Relaxed structures from a DFT study of the Ga vacancy at the Ga core of the perfect 60° dislocation in GaAs (F-43m)

They can include metastable forms and reference structures, such as a clean host or a free molecule. Learned potentials proposed many of the starting structures, and made any amorphous part.

The defect in the dipole's cell (As288Ga287, charge -3), relaxed in r2SCAN:
575
Lattice="18.9511 -19.7375 -0.8986 22.6495 19.7375 0.508 0 0 16.0337" pbc="T T T"
Ga 26.777 0.637 -0.061
Ga 30.12 0.665 -0.143
As 23.063 -3.679 0.043
Ga 18.352 -2.879 0.01
As 16.112 -3.758 0.092
Ga 25.38 -2.791 0.05
As 20.622 -16.851 0.209
Ga 23.004 -16.013 0.207
As 23.179 -13.543 0.237
As 25.612 -10.249 0.239
Ga 20.925 -9.437 0.227
As 20.891 -6.978 0.173
As 27.987 -6.883 0.227
Ga 16.267 -6.202 0.226
Ga 23.202 -6.135 0.164
Ga 16.057 -16.049 0.272
As 16.245 -13.593 0.321
Ga 18.551 -12.741 0.265
Ga 25.546 -12.743 0.257
As 18.617 -10.284 0.267
Ga 27.96 -9.403 0.288
Ga 30.341 -5.985 0.315
As 30.419 -3.467 0.269
Ga 14.046 -9.504 0.38
As 14.01 -7.075 0.387
Ga 11.651 -3.024 0.414
As 11.141 -0.649 0.389
As 11.764 -10.325 0.497
Ga 32.908 -2.754 0.513
Ga 9.477 -6.379 0.612
As 7.164 -7.057 0.711
As 9.476 -3.994 0.74
As 40.405 -0.43 0.666
Ga 35.877 0.412 0.742
As 33.501 -0.343 0.773
As 36.394 2.844 0.835
Ga 5.172 -2.852 0.872
As 29.81 2.978 0.903
Ga 32.022 3.886 0.911
Ga 34.387 6.996 0.94
Ga 1.175 0.448 1.046
As 32.079 6.294 1.018
As 5.703 -0.433 1.071
Ga 8.131 0.332 1.069
As 8.812 2.748 1.14
Ga 29.812 10.268 1.137
Ga 27.578 7.033 1.163
As 27.529 9.47 1.22
Ga 11.355 3.456 1.269
Ga 25.427 3.86 1.303
As 11.311 6.007 1.257
As 25.281 6.275 1.292
Ga 13.654 6.923 1.334
As 13.663 9.44 1.293
Ga 22.973 10.291 1.338
Ga 25.335 13.596 1.332
As 18.406 6.15 1.405
Ga 20.714 6.986 1.386
As 20.669 9.449 1.37
Ga 16.009 10.271 1.356
As 23.03 12.749 1.376
As 16.074 12.755 1.372
Ga 18.43 13.558 1.402
As 25.505 16.05 1.416
As 16.252 2.832 1.466
As 23.22 2.869 1.462
Ga 18.559 3.682 1.49
As 18.625 16.021 1.468
Ga 20.991 16.867 1.467
As 14.45 -0.545 1.556
Ga 16.684 0.384 1.679
As 21.344 -0.424 1.777
Ga 23.61 0.406 1.782
As 19.545 -3.709 2.036
Ga 21.828 -2.858 2.009
As 26.823 -3.455 2.084
Ga 14.941 -2.933 2.077
Ga 19.505 -16.012 2.22
Ga 22.033 -12.704 2.241
As 22.113 -10.232 2.231
Ga 24.452 -9.386 2.233
As 17.423 -7.021 2.23
As 24.463 -6.894 2.173
Ga 19.705 -6.164 2.166
Ga 26.809 -5.977 2.2
As 29.728 -0.158 2.242
As 17.168 -16.88 2.254
As 19.699 -13.55 2.259
Ga 15.114 -12.775 2.335
As 29.122 -10.307 2.306
Ga 17.461 -9.473 2.274
Ga 29.343 -2.614 2.317
As 15.174 -10.328 2.367
As 31.496 -6.903 2.355
Ga 12.87 -6.276 2.408
As 12.757 -3.86 2.397
Ga 27.193 0.667 2.419
Ga 10.628 -9.542 2.523
Ga 33.869 -6.124 2.479
As 34.029 -3.65 2.541
As 10.614 -7.139 2.588
Ga 36.447 -2.872 2.585
Ga 6.078 -6.212 2.741
As 36.972 -0.443 2.717
Ga 39.335 0.418 2.691
Ga 32.268 0.522 2.745
As 6.162 -3.777 2.849
Ga 8.466 -3.098 2.788
Ga 35.287 3.685 2.842
As 32.961 2.938 2.921
As 35.467 6.134 2.923
As 2.257 -0.404 3.044
Ga 28.781 3.77 3.011
Ga 30.974 7.082 3.044
As 9.049 -0.728 3.097
Ga 4.636 0.444 3.073
As 5.188 2.873 3.106
Ga 7.64 3.629 3.138
As 28.727 6.216 3.137
As 30.957 9.492 3.119
As 26.565 2.939 3.238
As 7.752 6.123 3.165
Ga 10.135 6.904 3.24
Ga 26.405 10.291 3.243
As 12.664 2.706 3.313
Ga 24.164 7.015 3.336
As 24.113 9.467 3.333
Ga 12.499 10.321 3.28
As 26.431 12.735 3.311
Ga 13.149 0.234 3.438
Ga 14.991 3.633 3.428
Ga 22.061 3.706 3.446
As 14.878 6.119 3.362
As 21.882 6.166 3.391
Ga 17.209 6.964 3.397
As 17.182 9.44 3.369
Ga 19.511 10.265 3.377
As 19.576 12.731 3.403
Ga 21.902 13.572 3.39
Ga 24.429 16.898 3.436
As 19.777 2.862 3.515
As 22.097 16.031 3.46
As 17.906 -0.442 3.738
As 25.139 -0.314 3.673
Ga 20.171 0.413 3.74
As 23.113 -3.639 4.025
Ga 18.355 -2.877 4.015
Ga 25.451 -2.763 4.016
As 16.114 -3.755 4.099
As 20.622 -16.85 4.214
Ga 23.004 -16.014 4.212
As 23.178 -13.545 4.243
As 25.612 -10.255 4.246
Ga 20.932 -9.425 4.229
As 20.909 -6.96 4.172
As 27.985 -6.895 4.235
Ga 16.269 -6.198 4.232
Ga 23.225 -6.108 4.152
Ga 16.053 -16.047 4.258
As 16.245 -13.589 4.323
Ga 18.552 -12.736 4.266
Ga 25.545 -12.746 4.261
As 18.623 -10.276 4.27
Ga 27.958 -9.409 4.287
Ga 14.051 -9.499 4.385
As 14.013 -7.071 4.393
Ga 30.348 -6.031 4.363
As 30.433 -3.536 4.391
Ga 11.651 -3.025 4.422
As 11.14 -0.649 4.399
As 11.77 -10.318 4.504
Ga 9.476 -6.381 4.62
Ga 32.893 -2.781 4.567
As 7.163 -7.063 4.718
As 9.476 -3.995 4.748
As 40.418 -0.432 4.682
As 33.41 -0.338 4.74
Ga 35.826 0.42 4.695
As 36.384 2.848 4.822
Ga 5.17 -2.854 4.878
Ga 34.402 7.004 4.948
Ga 32.041 3.905 4.976
As 32.095 6.309 5.033
As 5.699 -0.434 5.08
Ga 8.128 0.332 5.077
Ga 1.182 0.449 5.058
As 8.809 2.748 5.148
As 29.819 3.033 5.102
Ga 29.813 10.261 5.146
Ga 27.583 7.022 5.164
As 27.528 9.459 5.221
Ga 11.351 3.456 5.277
Ga 25.497 3.666 5.342
As 11.309 6.007 5.265
As 25.334 6.14 5.303
Ga 13.651 6.923 5.344
As 13.66 9.438 5.307
Ga 22.977 10.288 5.344
Ga 25.336 13.591 5.33
As 18.406 6.152 5.413
Ga 20.717 6.98 5.394
As 20.672 9.445 5.378
Ga 16.006 10.267 5.368
As 16.075 12.75 5.385
As 23.029 12.747 5.383
Ga 18.429 13.557 5.415
As 25.504 16.047 5.421
As 16.259 2.835 5.474
As 23.233 2.859 5.464
Ga 18.569 3.685 5.492
As 18.627 16.018 5.481
Ga 20.991 16.867 5.476
As 14.453 -0.542 5.566
Ga 23.807 0.436 5.65
As 21.491 -0.413 5.733
Ga 16.687 0.385 5.69
As 28.253 -0.481 5.809
As 19.563 -3.695 6.034
Ga 21.854 -2.857 5.992
As 26.674 -3.648 6.094
Ga 14.943 -2.93 6.084
Ga 30.188 0.824 6.093
As 17.156 -16.882 6.249
Ga 19.496 -16.019 6.221
Ga 22.02 -12.722 6.246
As 22.09 -10.257 6.237
Ga 24.422 -9.431 6.238
As 17.437 -7.004 6.234
As 24.406 -6.96 6.177
Ga 19.72 -6.152 6.166
Ga 26.737 -6.107 6.214
As 19.687 -13.559 6.263
Ga 15.153 -12.738 6.345
As 29.118 -10.307 6.316
Ga 17.479 -9.454 6.28
Ga 29.043 -2.728 6.31
As 15.195 -10.299 6.375
As 31.503 -6.922 6.391
Ga 12.873 -6.274 6.415
As 12.759 -3.858 6.405
Ga 10.631 -9.539 6.532
Ga 33.874 -6.135 6.496
As 10.616 -7.136 6.596
As 34.045 -3.658 6.565
Ga 36.454 -2.87 6.597
Ga 6.078 -6.212 6.747
As 36.923 -0.431 6.694
Ga 39.304 0.419 6.681
Ga 8.466 -3.098 6.795
Ga 32.492 0.707 6.803
As 6.162 -3.777 6.855
Ga 35.405 3.768 6.858
As 35.515 6.196 6.935
As 33.12 3.066 6.952
As 9.046 -0.728 7.105
As 2.255 -0.404 7.058
Ga 4.634 0.444 7.084
As 5.185 2.873 7.114
Ga 7.638 3.629 7.147
Ga 28.744 3.874 7.128
Ga 30.98 7.085 7.067
As 30.959 9.496 7.13
As 7.749 6.122 7.173
As 28.701 6.291 7.184
Ga 10.132 6.904 7.248
Ga 26.4 10.295 7.24
As 12.662 2.707 7.318
Ga 24.185 6.98 7.314
As 24.12 9.442 7.324
Ga 12.499 10.306 7.304
As 26.43 12.737 7.311
Ga 13.144 0.235 7.441
As 26.602 2.843 7.391
Ga 14.988 3.635 7.431
As 14.875 6.121 7.37
As 21.894 6.153 7.391
Ga 17.206 6.965 7.403
As 17.181 9.441 7.379
Ga 19.51 10.266 7.383
As 19.576 12.732 7.413
Ga 21.901 13.576 7.396
Ga 24.428 16.897 7.442
As 19.789 2.856 7.513
Ga 22.074 3.691 7.467
As 22.095 16.034 7.471
As 17.958 -0.435 7.723
Ga 20.246 0.412 7.702
As 24.888 -0.426 7.796
Ga 27.163 0.416 7.8
As 23.05 -3.693 8.041
Ga 18.367 -2.872 8.016
Ga 25.372 -2.862 8.035
As 16.124 -3.746 8.103
As 20.612 -16.852 8.22
Ga 22.997 -16.017 8.22
Ga 20.924 -9.44 8.24
As 20.886 -6.98 8.184
Ga 16.278 -6.19 8.238
Ga 23.198 -6.153 8.166
Ga 16.083 -16.044 8.274
As 16.255 -13.586 8.335
As 23.173 -13.549 8.251
Ga 25.541 -12.751 8.272
Ga 18.557 -12.739 8.278
As 18.618 -10.281 8.281
As 25.605 -10.261 8.255
Ga 27.956 -9.421 8.304
As 27.972 -6.91 8.25
As 30.384 -3.468 8.342
Ga 14.063 -9.486 8.395
As 14.021 -7.06 8.401
Ga 30.325 -5.998 8.362
Ga 11.652 -3.023 8.429
As 11.137 -0.649 8.404
As 11.781 -10.299 8.515
Ga 9.478 -6.378 8.629
Ga 32.891 -2.75 8.558
As 7.165 -7.055 8.727
As 40.382 -0.422 8.688
Ga 35.863 0.426 8.722
As 9.477 -3.993 8.757
As 33.466 -0.321 8.768
As 36.428 2.855 8.839
Ga 5.173 -2.854 8.885
Ga 32.097 3.94 8.997
Ga 34.419 7.027 8.962
As 5.701 -0.433 9.088
Ga 8.129 0.333 9.086
Ga 1.161 0.448 9.065
As 32.111 6.34 9.056
As 8.809 2.749 9.156
As 29.85 3.141 9.156
Ga 27.549 7.08 9.197
As 27.515 9.503 9.236
Ga 29.813 10.269 9.158
Ga 11.352 3.457 9.284
As 11.308 6.008 9.274
As 25.311 6.172 9.325
As 13.662 9.436 9.326
Ga 22.978 10.285 9.331
Ga 25.336 13.594 9.333
Ga 25.476 3.711 9.388
As 18.407 6.147 9.411
Ga 13.652 6.92 9.358
Ga 20.716 6.979 9.389
As 20.674 9.443 9.377
Ga 16.008 10.268 9.381
As 23.033 12.744 9.38
As 16.075 12.753 9.404
Ga 18.43 13.562 9.425
As 25.506 16.048 9.426
As 16.253 2.831 9.47
As 23.223 2.859 9.499
Ga 18.56 3.68 9.487
As 18.623 16.026 9.497
Ga 20.987 16.874 9.487
As 14.458 -0.543 9.557
Ga 16.695 0.383 9.67
As 21.417 -0.427 9.781
Ga 23.697 0.425 9.764
As 19.545 -3.705 10.048
Ga 21.828 -2.868 10.014
As 28.278 -0.321 10.013
As 26.641 -3.625 10.113
Ga 14.947 -2.929 10.089
Ga 19.502 -16.02 10.237
As 22.091 -10.256 10.248
Ga 24.424 -9.431 10.25
As 17.43 -7.008 10.245
As 24.404 -6.956 10.192
Ga 19.711 -6.16 10.181
Ga 26.735 -6.1 10.227
As 17.165 -16.883 10.272
As 19.691 -13.56 10.276
Ga 22.023 -12.723 10.258
As 29.118 -10.309 10.33
Ga 17.478 -9.455 10.291
Ga 28.995 -2.716 10.259
Ga 30.22 1.02 10.296
Ga 15.16 -12.733 10.356
As 15.195 -10.297 10.386
As 31.484 -6.884 10.396
Ga 12.878 -6.267 10.424
As 12.762 -3.853 10.413
Ga 10.638 -9.526 10.544
Ga 33.861 -6.113 10.503
As 10.622 -7.125 10.607
As 34.014 -3.631 10.576
Ga 36.438 -2.858 10.609
As 36.903 -0.421 10.743
Ga 39.293 0.421 10.71
Ga 6.079 -6.207 10.757
Ga 8.468 -3.096 10.804
Ga 32.54 0.73 10.815
As 6.164 -3.772 10.864
Ga 35.439 3.781 10.867
As 35.524 6.204 10.946
As 33.165 3.081 10.964
As 9.051 -0.726 11.112
As 2.251 -0.405 11.059
Ga 4.632 0.443 11.089
As 5.182 2.873 11.122
Ga 30.98 7.114 11.086
As 30.967 9.519 11.143
Ga 7.637 3.628 11.155
Ga 28.812 3.976 11.233
As 7.749 6.121 11.183
As 28.688 6.372 11.195
As 12.665 2.706 11.325
Ga 10.133 6.901 11.26
Ga 24.149 7.024 11.318
As 24.105 9.474 11.328
Ga 12.493 10.326 11.311
Ga 26.388 10.322 11.256
As 26.426 12.757 11.323
Ga 13.157 0.235 11.444
As 26.622 2.963 11.425
Ga 14.993 3.629 11.438
As 14.881 6.113 11.377
As 21.872 6.164 11.397
Ga 17.212 6.958 11.408
As 17.188 9.435 11.384
Ga 19.517 10.262 11.386
As 19.583 12.729 11.416
Ga 21.907 13.574 11.397
Ga 24.433 16.895 11.449
As 19.751 2.858 11.516
Ga 22.027 3.704 11.471
As 22.102 16.033 11.472
As 17.892 -0.451 11.728
Ga 20.15 0.41 11.714
As 24.907 -0.372 11.859
Ga 18.353 -2.882 12.031
Ga 27.16 0.58 12.033
As 16.112 -3.757 12.115
As 23.05 -3.675 12.056
Ga 25.363 -2.816 12.073
As 20.616 -16.853 12.235
Ga 23 -16.017 12.232
As 20.889 -6.976 12.196
Ga 23.201 -6.141 12.182
Ga 16.081 -16.047 12.293
As 16.254 -13.588 12.347
As 23.175 -13.548 12.262
Ga 18.557 -12.739 12.289
Ga 25.543 -12.75 12.282
As 18.62 -10.281 12.291
As 25.607 -10.259 12.266
Ga 20.926 -9.438 12.251
Ga 27.956 -9.415 12.315
As 27.966 -6.898 12.261
Ga 16.269 -6.201 12.251
Ga 14.05 -9.5 12.406
As 14.012 -7.072 12.412
Ga 30.303 -5.947 12.367
As 30.321 -3.386 12.357
Ga 11.654 -3.02 12.439
As 11.146 -0.644 12.407
As 11.768 -10.322 12.524
Ga 9.48 -6.373 12.639
Ga 32.848 -2.712 12.568
As 7.166 -7.047 12.738
As 40.401 -0.429 12.694
As 9.479 -3.988 12.766
As 33.361 -0.284 12.847
Ga 35.794 0.433 12.769
Ga 5.173 -2.851 12.895
As 36.423 2.852 12.859
As 29.866 2.783 13.015
Ga 31.993 3.868 12.969
Ga 34.392 6.996 12.971
As 5.701 -0.431 13.094
Ga 8.13 0.333 13.094
Ga 1.171 0.447 13.072
As 32.087 6.284 13.054
As 8.81 2.749 13.165
Ga 27.533 7.121 13.208
Ga 29.812 10.279 13.169
Ga 11.355 3.455 13.293
As 11.311 6.006 13.284
As 25.277 6.244 13.32
As 13.666 9.435 13.322
As 27.507 9.535 13.251
Ga 22.971 10.301 13.345
Ga 25.395 3.804 13.355
As 18.403 6.149 13.425
Ga 13.656 6.918 13.36
Ga 20.71 6.982 13.405
As 20.671 9.446 13.389
Ga 16.013 10.267 13.381
As 16.081 12.751 13.396
As 23.03 12.755 13.391
Ga 18.436 13.558 13.425
Ga 25.337 13.597 13.352
As 25.506 16.051 13.439
As 16.249 2.829 13.486
As 23.171 2.884 13.488
Ga 18.554 3.682 13.505
As 18.632 16.021 13.491
Ga 20.996 16.866 13.49
As 14.448 -0.547 13.576
Ga 16.681 0.381 13.695
Ga 23.565 0.439 13.725
As 21.322 -0.435 13.761
Ga 21.825 -2.865 14.035
As 19.542 -3.71 14.062
As 26.645 -3.597 14.123
Ga 14.942 -2.935 14.102
Ga 19.499 -16.02 14.25
As 24.407 -6.946 14.206
Ga 19.709 -6.164 14.194
Ga 26.737 -6.077 14.237
As 17.16 -16.884 14.29
As 19.691 -13.559 14.287
Ga 22.023 -12.72 14.268
As 22.093 -10.253 14.259
As 29.121 -10.303 14.337
Ga 17.473 -9.462 14.301
Ga 24.426 -9.422 14.259
As 17.427 -7.015 14.256
Ga 28.96 -2.604 14.318
As 28.348 -0.17 14.271
Ga 15.145 -12.745 14.363
As 15.188 -10.307 14.395
As 31.498 -6.893 14.37
Ga 12.87 -6.277 14.434
As 12.757 -3.86 14.422
Ga 10.625 -9.543 14.548
Ga 33.874 -6.119 14.494
As 34.039 -3.643 14.542
As 10.614 -7.139 14.614
Ga 36.453 -2.867 14.601
As 36.928 -0.432 14.733
Ga 39.307 0.417 14.707
Ga 6.079 -6.204 14.768
Ga 8.467 -3.095 14.814
As 6.163 -3.77 14.874
Ga 32.374 0.715 14.918
As 33.111 3.048 14.941
Ga 35.393 3.756 14.873
Ga 28.763 3.847 14.958
As 35.508 6.184 14.954
As 9.05 -0.726 15.121
As 2.257 -0.405 15.069
Ga 4.637 0.444 15.099
As 5.187 2.874 15.132
As 28.682 6.274 15.141
Ga 30.955 7.079 15.067
As 30.955 9.492 15.146
Ga 7.64 3.63 15.165
As 7.752 6.125 15.192
As 12.665 2.705 15.337
As 26.521 3.015 15.334
Ga 10.135 6.905 15.268
Ga 24.136 7.055 15.33
As 24.1 9.497 15.344
Ga 12.499 10.324 15.302
Ga 26.394 10.317 15.285
As 26.428 12.754 15.343
As 14.88 6.116 15.387
As 21.871 6.169 15.414
Ga 17.211 6.962 15.421
As 17.186 9.439 15.393
Ga 19.515 10.265 15.399
As 19.58 12.731 15.426
Ga 21.905 13.572 15.414
Ga 13.15 0.233 15.46
As 19.755 2.863 15.536
Ga 14.991 3.631 15.451
Ga 22.033 3.706 15.499
As 22.1 16.031 15.485
Ga 24.432 16.896 15.461
Ga 20.163 0.417 15.747
As 17.901 -0.445 15.753
As 24.644 -0.421 15.778
